DFT results

formula; symmetry; case; theory; remark; result
(10-10) hexagonal ThRhAl surface; P-62m; 18.4 Å thick; r²SCAN; -; "mean NN distance 2.752 Å; slab thickness between the outermost nuclei 17.24 Å; closest atom–atom distance 2.575 Å"
TaNbN2; Imm2; -; GGA-PBEsol; -; V/N 10.6 Å³/atom
rhombohedral ordered InSe0.5S0.5; R3m; 2D sheet, 2-layer slab; RPBE+D3; doubtful; EA 4.71 eV
GaAlN2; Cm; As substituting for N (site 4 of 6), 1 in 18; GGA-PBE; -; substitution energy 4.05 eV
cubic ThSc3As4; Pm-3m; tin substituting for arsenic (next to 6 Sc), 6.25% Sn substitution; r²SCAN; -; "length of lattice vector a 5.703 Å; average nearest-neighbor distance at the 6-coordinate dopant site 2.936 Å; atomic volume change ΔΩ/Ω0 1.233 %"
(1 1 1) AuCu3-type LaBi3 surface; -; 5.8 Å thick; LDA (VWN); doubtful: it includes the strain energy of another functional's geometry; surface energy per unit area 0.65 J m⁻²
hexagonal AgAl4; P-6m2; silicon substituting for aluminum (site 3 of 5), substituted fraction x = 1/32; PET-OMat-S (machine-learned potential); -; substitution energy 0.28 eV
monoclinic Au3AlGa2Te6; Cm; -; PET-MAD-S 1.6 (machine-learned potential); -; formation energy -0.23 eV/atom
(1 0 0) monoclinic niobium diarsenide surface; C2/m; 16.4 Å thick; GGA-PBE; -; "mean NN distance 2.636 Å; slab thickness between the outermost nuclei 14.78 Å; closest atom–atom distance 2.507 Å"
(1 0 0) orthorhombic InGaAlAs3 surface; Imm2; 6.2 Å thick; GGA-PBE; -; ionization potential 5.00 eV
trigonal germanium diselenide; P-3m1; 2D sheet, 4-layer slab; optB86b-vdW; -; vacuum work function 5.75 eV
(0 0 1) monoclinic PdNiGeSi surface; P2_1; 16.7 Å thick; GGA-PBEsol; -; vacuum work function 4.60 eV